Crystal  Symmetry  Case  Functional  Remark  Result
ZnS  P6₃mc  growth-type intrinsic stacking fault (I1) on (0001), repeated every 47 Å  DFT-r2SCAN  not checked against measurements; a shift away from the gap comes only from the repetition  computed decrease in band gap 0.006 eV; valence band edge shift with respect to the perfect crystal -0.001 eV; ΔE_c relative to the perfect crystal (positive = higher in energy) -0.007 eV
cluster of 2 Ti atoms on the bare (0001) surface of α-Al₂O₃  -  unreacted with the surface  r2SCAN+rVV10  this method missed its lab check  energy of the heaped or upright form less the flat-lying form 2.06 eV
rutile GeO₂  -  (V_Ge + Hᵢ) complex, charge -2, spin 1/2, about Cs symmetry, nucleus: O with 3 Ge at 1.87 to 1.91 Å, 2.66 Å from the atom with the most spin, mean of 2 alike  r2SCAN on HSE06 geometries  in a test radical the isotropic part was over 25% off the all-electron value  ¹⁷O isotropic hyperfine coupling constant -3.88 MHz; b(¹⁷O) in A∥ = a + 2b -4.72 MHz
wurtzite Al₀.₇₅Sc₀.₂₅N co-doped with Ca (2.08% of cation sites) and Hf (2.08% of cation sites)  -  stress-free, one quasi-random Al34Sc12HfCaN48 cell  DFT-HSE06  -  ε_⊥^S (static, E ⊥ c) 9.10; ε_∥(0) for E ∥ c at fixed strain 12.22
fragmentation of gaseous Al(SH)₂ into Al(SH) and SH⁻ upon electron capture  -  -  B2GP-PLYP-D3(BJ)//ωB97X-D3(BJ)  not checked against measurements  thermodynamic threshold (T = 0 K) 0.11 eV
low-density amorphous InGaZnO₄ (5.24 g/cm³)  -  O atom (bonded to 1 In and 2 Zn; to 1 In and 3 Zn without the defect; 3.81 Å from the defect) at interstitial H (charge -1; as H on metal; nearest metals In at 1.9 Å, In at 2.1 Å, Ga at 3.1 Å, Zn at 3.3 Å and Zn at 3.5 Å)  LAK on r2SCAN geometries  such values missed their lab check; a learned potential made the glass; usually not the lowest form at this charge  electric quadrupole coupling constant C_Q of the O-17 nucleus 2.37 MHz
m-phase ZrO₂ (P21/c) containing silicon at 6.25% and cerium at 6.25% of all cations  -  stress-free, one quasi-random Zr28Si2Ce2O64 cell  DFT-r2SCAN  not checked against measurements; the monoclinic phase is strongly distorted  computed electronic band gap (counting any defect levels) 2.35 eV
splitting of adsorbed SiO into oxygen and silicon adatoms on the aluminum-terminated (110) face of gamma-phase TiAl  -  -  r2SCAN+rVV10//rev-vdW-DF2  not checked against measurements; the slab's lower magnetic state isn't used  ΔE_rxn (species adsorbed separately) -0.70 eV